At the r2SCAN+U+rVV10 level, TlIn$_2$VCl$_6$ (P2$_1$/c) shows an average volume per atom of 26.9 Å³/atom.